First-principles data

Compound; System; Functional; Remark; Soft-mode frequency along a [cm-1]; Soft-mode frequency along b [cm-1]; Soft-mode frequency along c [cm-1]; Soft-mode share of the ionic permittivity along a; Soft-mode share of the ionic permittivity along b; Soft-mode share of the ionic permittivity along c
perovskite BaTiO3 with 1 Ga for Ti and 1 interstitial H in 8 formula units; lowest arrangement found, stress-free, space group P1, pseudocubic axes a ≤ b ≤ c; GGA-PBEsol; "the same calculation in r2SCAN+rVV10 missed its lab check; the cell is polar, so this may be a frozen ferroelectric's response"; 74; 212; 145; 0.66; 0.20; 0.10
perovskite LaLuO3; (110) film at +2% biaxial strain, space group Pnma, pseudocubic axes a ≤ b; r²SCAN+rVV10; "this method missed its lab check; r2SCAN+rVV10 missed a lab check of how strain shifts anatase's soft mode"; 130; 130; 90; 0.21; 0.21; 0.33
perovskite KTaO3:Nb (6 Nb_Ta per 8 f.u.); SG Cm, 1 SQS, stress = 0, pseudocubic a ≤ b ≤ c; GGA-PBEsol; "the same calculation in r2SCAN+rVV10 missed its lab check; the cell is polar, so this may be a frozen ferroelectric's response; one mode may be slightly unstable; the soft mode is very sensitive to the pseudopotentials"; 153; 153; 75; 0.16; 0.16; 0.17
rutile TiO2 with 1 Sc for Ti and 1 Cl for O in 16 formula units; lowest arrangement found, stress-free, space group Cm, the ideal rutile cell's axes a ≤ b; r²SCAN+rVV10; "this method missed its lab check; the rutile cell can't hold a distortion that may lower it; the cell is polar, so this may be a frozen ferroelectric's response; undoped rutile TiO2 comes out much too soft"; 83; 83; 79; 0.20; 0.20; 0.31